First-principles data

We ran HSE06 on S on O's site next to Sc on Hf's site in monoclinic HfO2 [P21/c] (charge 0, spin 1/2, on the O site with 3 Hf at a mean 2.08 Å, about C1 symmetry, nucleus: Sc with 6 O at 2.06 to 2.39 Å and 1 S at 2.41 Å, part of the defect, 2.41 Å from the atom with the most spin) (remark: this charge is never the stable one) and found that its atomic spin population (Voronoi partitioning) is 0.017 electrons, its N_s↑ − N_s↓ in the atom's PAW sphere is 0.001 electrons, its l = 1 component of the spin population in the atom's PAW sphere is 0.003 electrons and its d-orbital spin population in the atom's PAW sphere is 0.012 electrons.

We ran PBEsol on HSE06 geometries on Ga on Si's site next to interstitial C in 4H-SiC [P63mc] (4H polytype, charge 0, spin 1/2, on the quasi-cubic site of Si, about Cs symmetry, nucleus: Si with 4 C at 1.79 to 1.86 Å, 1.79 Å from the atom with the most spin, mean of 2 alike) and found that its atomic spin population (Voronoi partitioning) is 0.049 electrons.